Simulation summary

Fe3Ta2Mo2O12 [P1] was studied in r2SCAN+U, where its largest atomic moment equals 3.94 μB, its magnetisation equals 0.42 T and its lead of parallel spins over the best other order equals -151 meV per magnetic atom.
TiGeRuO6 [P21] was studied in DFT-r2SCAN, where its largest atomic moment equals 1.04 μB.
Ba2Ti2Te5 [I4/mmm] was studied in DFT-r2SCAN, where its largest atomic moment equals 0.99 μB, its magnetisation equals 0.00 T, its size of the spin polarisation at Fermi level equals 0.00 % and its lead of parallel spins over the best other order equals -6 meV per magnetic atom.
Mn3FeIr2 [Imma] was studied in DFT-r2SCAN, where its largest atomic moment equals 3.59 μB, its magnetisation equals 0.00 T, its size of the spin polarisation at Fermi level equals 0.00 % and its lead of parallel spins over the best other order equals -249 meV per magnetic atom.
Within r2SCAN+U, MgV2O3 [I4/mmm] is found to have a largest atomic moment of 2.19 μB, a magnetisation of 0.00 T and a lead of parallel spins over the best other order of -274 meV per magnetic atom.
NiWSiO6 [P1] was studied in r2SCAN+U (remark: the magnetic order is undecided), where its largest atomic moment equals 1.71 μB, its magnetisation equals 0.00 T and its lead of parallel spins over the best other order equals -3 meV per magnetic atom.
Ni2PtO4 [Pbam] was studied in r2SCAN+U, where its largest atomic moment equals 1.66 μB, its magnetisation equals 0.00 T and its lead of parallel spins over the best other order equals -36 meV per magnetic atom.
Within DFT-r2SCAN, Y2Cr3Sn5 [Imma] is found to have a largest atomic moment of 3.02 μB, a magnetisation of 0.00 T and a size of the spin polarisation at Fermi level of 0.00 %.
NiIn2Te4 [P-3m1] was studied in DFT-r2SCAN, where its largest atomic moment equals 1.20 μB, its magnetisation equals 0.00 T and its lead of parallel spins over the best other order equals -95 meV per magnetic atom.
TlMg2OsO6 [R3] was studied in DFT-HSE06, where its largest atomic moment equals 1.37 μB, its magnetisation equals 0.00 T and its lead of parallel spins over the best other order equals -42 meV per magnetic atom.
Within r2SCAN+rVV10, CoGa2VTe6 [P2/m] is found to have a largest atomic moment of 2.15 μB, a magnetisation of 0.00 T, a size of the spin polarisation at Fermi level of 0.00 % and a lead of parallel spins over the best other order of -16.7 meV per magnetic atom.
Within r2SCAN+U, CrO [P42/mmc] is found to have a largest atomic moment of 2.87 μB, a magnetisation of 0.00 T and a lead of parallel spins over the best other order of -275 meV per magnetic atom.
LaTiAg6 [P63/mmc] was studied in DFT-r2SCAN, where its largest atomic moment equals 1.69 μB, its magnetisation equals 0.20 T, its size of the spin polarisation at Fermi level equals 35 % and its lead of parallel spins over the best other order equals 27 meV per magnetic atom.
YB [Cmcm] was studied in DFT-r2SCAN (remark: the magnetic order is undecided), where its largest atomic moment equals 0.08 μB, its magnetisation equals 0.06 T and its size of the spin polarisation at Fermi level equals 9 %.
Within r2SCAN+rVV10, MnSe [P63mc] is found to have a largest atomic moment of 4.24 μB, a magnetisation of 0.00 T and a lead of parallel spins over the best other order of -132.9 meV per magnetic atom.
Mn3Ni24Ge4Sb [Pm-3m] was studied in DFT-r2SCAN, where its largest atomic moment equals 3.63 μB, its magnetisation equals 0.64 T, its size of the spin polarisation at Fermi level equals 28 % and its lead of parallel spins over the best other order equals 163.4 meV per magnetic atom.
Within r2SCAN+rVV10, SnNb2O5 [C2/m] (remark: the magnetic order is undecided) is found to have a largest atomic moment of 0.32 μB, a magnetisation of 0.01 T, a size of the spin polarisation at Fermi level of 20 % and a lead of parallel spins over the best other order of 0.0 meV per magnetic atom.
KSr2Ti2OsO9 [P-3m1] was studied in r2SCAN+U, where its largest atomic moment equals 1.23 μB, its magnetisation equals 0.00 T and its lead of parallel spins over the best other order equals -108 meV per magnetic atom.
Cr7Ge [I4/mmm] was studied in DFT-r2SCAN, where its largest atomic moment equals 2.77 μB, its magnetisation equals 0.22 T and its size of the spin polarisation at Fermi level equals 94 %.
Within r2SCAN+rVV10, CoAgAs [Pm] is found to have a largest atomic moment of 1.02 μB, a magnetisation of 0.07 T and a size of the spin polarisation at Fermi level of 31 %.
Bi2MnSnS6 [Pc] was studied in r2SCAN+rVV10, where its largest atomic moment equals 4.21 μB, its magnetisation equals 0.00 T and its lead of parallel spins over the best other order equals -33 meV per magnetic atom.
La5P3Te [C2/m] was studied in DFT-HSE06, where its largest atomic moment equals 0.09 μB and its magnetisation equals 0.04 T.
CuCo2Se2 [P-4m2] was studied in DFT-r2SCAN, where its largest atomic moment equals 2.07 μB, its magnetisation equals 0.00 T, its size of the spin polarisation at Fermi level equals 0.00 % and its lead of parallel spins over the best other order equals -10 meV per magnetic atom.
NaCo2Se2 [I4/mmm] was studied in DFT-PBEsol, where its largest atomic moment equals 0.81 μB, its magnetisation equals 0.25 T, its size of the spin polarisation at Fermi level equals 27 % and its lead of parallel spins over the best other order equals 8 meV per magnetic atom.